r²SCAN run on In4Ni2Dy5 (Pbam) finished: states at the Fermi level per eV per atom of its element (Dy 5d) = 0.80, states at the Fermi level per eV per atom of its element (Ni 3d) = 0.29, states at the Fermi level per eV per atom of its element (In 5s) = 0.030, states at the Fermi level per eV per atom of its element (In 5p) = 0.38
r²SCAN run on Pd4FeW (P4/mmm) finished: states at the Fermi level per eV per atom of its element (W 5d) = 0.86, states at the Fermi level per eV per atom of its element (Fe 3d) = 0.86, states at the Fermi level per eV per atom of its element (Pd 4d) = 0.31
r²SCAN run on FeV4 (C2/m) finished: states at the Fermi level per eV per atom of its element (V 3d) = 0.81, states at the Fermi level per eV per atom of its element (Fe 3d) = 0.39
r²SCAN run on ScHfFeCu (P4mm) finished: states at the Fermi level per eV per atom of its element (Sc 3d) = 0.67, states at the Fermi level per eV per atom of its element (Hf 5d) = 0.63, states at the Fermi level per eV per atom of its element (Fe 3d) = 0.64, states at the Fermi level per eV per atom of its element (Cu 3d) = 0.14
r²SCAN run on Y4Mg3Au10 (Cmce) finished: states at the Fermi level per eV per atom of its element (Y 4d) = 0.87, states at the Fermi level per eV per atom of its element (Au 5d) = 0.049
r²SCAN run on ZnY4Se3 (Pm-3m) finished: states at the Fermi level per eV per atom of its element (Y 4d) = 0.65, states at the Fermi level per eV per atom of its element (Zn 3d) = 0.012, states at the Fermi level per eV per atom of its element (Se 4p) = 0.070
r2SCAN+rVV10 run on Ta3MnSe8 (Imm2) finished: states at the Fermi level per eV per atom of its element (Mn 3d) = 0.40, states at the Fermi level per eV per atom of its element (Ta 5d) = 0.92, states at the Fermi level per eV per atom of its element (Se 4p) = 0.11
r²SCAN run on ordered Hf0.5Zr0.5Rh (Amm2) finished: states at the Fermi level per eV per atom of its element (Hf 5d) = 0.68, states at the Fermi level per eV per atom of its element (Zr 4d) = 0.76, states at the Fermi level per eV per atom of its element (Rh 4d) = 0.25